Simulation summary

Ag1 F6 Ti1 (space group P1̄, No. 2) by DFT-r2SCAN => calculated density 4.04 g cm⁻³, E_hull (compound itself excluded from the hull) -6 meV atom⁻¹, cohesive energy per atom 4.37 eV atom⁻¹
F6 Ir1 Rb2 (space group P3̄m1, No. 164) by DFT-r2SCAN => calculated density 5.42 g cm⁻³, E_hull (compound itself excluded from the hull) -96 meV atom⁻¹, cohesive energy per atom 3.98 eV atom⁻¹
As1 Te2 Zr2 (space group R3̄m, No. 166) by r2SCAN+rVV10 => calculated density 6.48 g cm⁻³, E_hull (compound itself excluded from the hull) -17 meV atom⁻¹, cohesive energy per atom 5.18 eV atom⁻¹, total density of states (TDOS) at EF 0.34 per eV per atom
HfNbB2 (space group Amm2) by DFT (LDA) => calculated density 10.43 g cm⁻³, E_hull (compound itself excluded from the hull) 28 meV atom⁻¹, total density of states (TDOS) at EF 0.34 per eV per atom
Ba8 N8 O16 Ta7 W1 (space group P4mm, No. 99) by DFT-r2SCAN => calculated density 8.55 g cm⁻³, E_hull (compound itself excluded from the hull) 57 meV atom⁻¹, cohesive energy per atom 6.64 eV atom⁻¹
As1 Ge1 Ni1 (space group Pmn2₁, No. 31) by DFT-r2SCAN => calculated density 7.30 g cm⁻³, E_hull (compound itself excluded from the hull) 37 meV atom⁻¹, cohesive energy per atom 3.99 eV atom⁻¹, total density of states (TDOS) at EF 0.18 per eV per atom
Al3 N4 Sc1 (space group Amm2, No. 38) by DFT-r2SCAN => calculated density 3.31 g cm⁻³, E_hull (compound itself excluded from the hull) 201 meV atom⁻¹, cohesive energy per atom 5.82 eV atom⁻¹
SmBN2 (space group R-3c) by DFT-r2SCAN => calculated density 6.66 g cm⁻³, E_hull (compound itself excluded from the hull) -33 meV atom⁻¹; vs measured: density = 6.65 g/cm³ (rhombohedral, X-ray density, XRD)
Fe1 Pd1 Sb6 (space group Pn3̄, No. 201) by r2SCAN+rVV10 => calculated density 7.61 g cm⁻³, E_hull (compound itself excluded from the hull) -18 meV atom⁻¹, cohesive energy per atom 3.42 eV atom⁻¹, total density of states (TDOS) at EF 0.00 per eV per atom
lithium lanthanum tungstate (LiLaW₂O₈) (space group P1̄, No. 2) by DFT-r2SCAN => calculated density 6.65 g cm⁻³, E_hull (compound itself excluded from the hull) -10 meV atom⁻¹, cohesive energy per atom 6.41 eV atom⁻¹
Al2 Cu1 Th1 (space group Cmcm, No. 63) by DFT-r2SCAN => calculated density 7.29 g cm⁻³, E_hull (compound itself excluded from the hull) -24 meV atom⁻¹, cohesive energy per atom 4.74 eV atom⁻¹, total density of states (TDOS) at EF 0.46 per eV per atom
Ca2 Cu1 Si3 (space group Fmmm, No. 69) by DFT-r2SCAN => calculated density 3.12 g cm⁻³, E_hull (compound itself excluded from the hull) -77 meV atom⁻¹, cohesive energy per atom 4.25 eV atom⁻¹, total density of states (TDOS) at EF 0.13 per eV per atom